Q: What does r2SCAN give for an extra H atom in amorphous Ti42Si8N50 (in one cell, at the most stable site, with nearby atoms Si 1.50, Ti 2.19, N 2.40 Å away) (remark: a learned potential made the glass)?
A: The vibrational frequency of H in the fixed host (lowest of three modes) is 760 cm⁻¹, the vibrational frequency of H in the fixed host (middle of three modes) is 938 cm⁻¹ and the vibrational frequency of H in the fixed host (highest of three modes) is 2074 cm⁻¹.

Task: estimate the rev-vdW-DF2 result for subsurface interstitial H under the Al/Ni-terminated NiAl(110) surface (1.4 H atoms/nm², most stable site 2.15 to 4.3 Å deep).
Answer: vibrational frequency of H in the fixed host (lowest of three modes) 597 cm⁻¹, vibrational frequency of H in the fixed host (middle of three modes) 615 cm⁻¹ and vibrational frequency of H in the fixed host (highest of three modes) 1695 cm⁻¹

Task: estimate the rev-vdW-DF2 result for the transition state for H diffusion into Ni/Si-terminated NiSi(010) (axes b < a < c, 1.7 H atoms/nm², between its most stable site up to 2.15 Å deep and that 2.15 to 4.3 Å deep).
Answer: vibrational frequency of H in the fixed host (lower of two modes across the path) 537 cm⁻¹ and vibrational frequency of H in the fixed host (higher of two modes across the path) 1899 cm⁻¹

Task: estimate the r2SCAN result for an extra H atom in amorphous Cu50Zr50 (in one cell, at the most stable site, with nearby atoms Zr 2.03, Zr 2.06, Zr 2.08, Zr 2.09 Å away) (remark: a learned potential made the glass).
Answer: vibrational frequency of H in the fixed host (lowest of three modes) 1062 cm⁻¹, vibrational frequency of H in the fixed host (middle of three modes) 1108 cm⁻¹ and vibrational frequency of H in the fixed host (highest of three modes) 1261 cm⁻¹

Task: estimate the rev-vdW-DF2 result for the transition state for diffusion of H into the stepped Ru(10-15) surface (H at 1.0 at./nm², between its strongest binding sites 0 to 2.15 Å and 2.15 to 4.3 Å under the surface).
Answer: vibrational frequency of H in the fixed host (lower of two modes across the path) 1471 cm⁻¹ and vibrational frequency of H in the fixed host (higher of two modes across the path) 1754 cm⁻¹

Q: What does rev-vdW-DF2 give for H adsorbed on Al(111) (2.0 hydrogen atoms per square nanometre, energetically most favourable site)?
A: The vibrational frequency of H in the fixed host (lowest of three modes) is 624 cm⁻¹, the vibrational frequency of H in the fixed host (middle of three modes) is 626 cm⁻¹ and the vibrational frequency of H in the fixed host (highest of three modes) is 779 cm⁻¹.

Q: What does rev-vdW-DF2 give for interstitially dissolved H in the subsurface region of RhAl(110) terminated by Al and Rh (weakest-bound of 8 H_ads per cell (10.6 nm⁻²) taken to its lowest-energy H_sub site ≤ 2.15 Å deep, the rest remaining H_ads)?
A: The vibrational frequency of H in the fixed host (lowest of three modes) is 929 cm⁻¹, the vibrational frequency of H in the fixed host (middle of three modes) is 964 cm⁻¹ and the vibrational frequency of H in the fixed host (highest of three modes) is 1505 cm⁻¹.

Q: What does rev-vdW-DF2 give for the transition state for H penetration into the Mo(110) surface (hydrogen coverage 1.8 nm⁻², connecting the most favorable sites on the surface and at most 2.15 Å beneath it)?
A: The vibrational frequency of H in the fixed host (lower of two modes across the path) is 1372 cm⁻¹ and the vibrational frequency of H in the fixed host (higher of two modes across the path) is 1720 cm⁻¹.

Task: estimate the rev-vdW-DF2 result for the transition state for H penetration into the Rh(100) surface (hydrogen coverage 1.7 nm⁻², connecting the most favorable sites on the surface and at most 2.15 Å beneath it).
Answer: vibrational frequency of H in the fixed host (lower of two modes across the path) 1222 cm⁻¹ and vibrational frequency of H in the fixed host (higher of two modes across the path) 1631 cm⁻¹

Task: estimate the rev-vdW-DF2 result for the transition state for diffusion of H into the W(110) surface (the most weakly bound atom of an adsorbed layer of 15.8 H atoms/nm² (9 per cell), with the others left on the surface, between its most stable site on the surface and that up to 2.15 Å deep) (remark: rough, as the saddle is mainly a motion of other atoms; the saddle leads to a state with another adatom moved).
Answer: vibrational frequency of H in the fixed host (lower of two modes across the path) 1194 cm⁻¹ and vibrational frequency of H in the fixed host (higher of two modes across the path) 1699 cm⁻¹

Q: What does rev-vdW-DF2 give for the H adatom on the Al-terminated RuAl(100) surface (1.4 hydrogen atoms per square nanometre, energetically most favourable site)?
A: The vibrational frequency of H in the fixed host (lowest of three modes) is 486 cm⁻¹, the vibrational frequency of H in the fixed host (middle of three modes) is 496 cm⁻¹ and the vibrational frequency of H in the fixed host (highest of three modes) is 1690 cm⁻¹.

Task: estimate the rev-vdW-DF2 result for the transition state for diffusion of H into the Ni-terminated δ-Ni2Si(100) surface (axes b < a < c, 1.9 H atoms/nm², between its most stable site up to 2.15 Å deep and that 2.15 to 4.3 Å deep).
Answer: vibrational frequency of H in the fixed host (lower of two modes across the path) 920 cm⁻¹ and vibrational frequency of H in the fixed host (higher of two modes across the path) 1862 cm⁻¹